Simulation summary

Calculations on BeSe$_2$ (No. 12) with PBEsol yield an atomic volume of 18.5 Å³/atom.
Calculations on Li$_2$Hg$_2$PSb (No. 160) (-1.5% uniaxial strain along [1-100]) with LDA yield a calculated bandgap of 0.00 eV.
With r2SCANh, we obtain for GaN (No. 194) (remark: doubtful: it includes the strain energy of another functional's geometry) a ΔE relative to the WZ phase of 625.1 meV atom⁻¹.
Calculations on GaAlBP3 (P3m1) with AM05 yield a formation energy of -0.22 eV atom⁻¹.
Calculations on ordered Sc$_{0.75}$In$_{0.25}$N (No. 47) (-1.2% biaxial strain in the (010) plane) with r²SCAN yield a maximum first-shell Sc–neighbour separation r$_{max}$ of 2.299 angstrom and a strain perpendicular to the (010) plane of 0.859 %.
Calculations on NaAsCO (No. 148) with PBEsol yield a single-crystal elastic constant C13 of 29.64 GPa, a single-crystal elastic constant C33 of 70.11 GPa, a single-crystal elastic constant C44 of 9.63 GPa, a Poisson's ratio (Voigt–Reuss–Hill average) of 0.370, a v$_L$ (polycrystal) of 3.771 km/s and a transverse elastic wave velocity in the polycrystal of 1.710 km/s.
Calculations on VCu3 (Pm-3m) (on the lattice of VIr3) with WC yield a density of states within about 0.2 eV of the Fermi energy of 0.657 states/eV per atom, a Fermi-surface average of v$_F$ of 3.673 10⁵ m/s, a spin polarization ratio near the Fermi energy of -3.46 % and a max. atomic spin moment m$_s$ of 2.152 μ_B.
Calculations on CaCuGaAl$_2$ (No. 107) with PET-OMat-S (machine-learned potential) yield a min. optical phonon freq. at Γ (imag. as negative) of 126.3 cm^-1.
With TM, we obtain for MgHfIrGa (F-43m) an electron effective mass of 1.45 m₀.
Calculations on Be$_2$Cd$_2$HgS$_5$ (No. 160) with PET-OMat-S+D3(BJ) (machine-learned potential) yield a polycrystalline shear modulus in the Voigt-Reuss-Hill approximation of 21.35 GPa, a VRH Young's modulus of 57.75 GPa, a single-crystal elastic constant C11 of 85.63 GPa, a single-crystal elastic constant C12 of 44.06 GPa, a single-crystal elastic constant C13 of 48.41 GPa and a single-crystal elastic constant C33 of 159.5 GPa.
Calculations on Zn$_8$SO$_7$ (No. 156) with r²SCAN yield an atomic volume of 12.6 Å³/atom.
With PBEsol, we obtain for ErFe2Si2 (I4/mmm) (+2% biaxial strain in the (001) plane, other dimensions held) a calculated bandgap of 0.00 eV.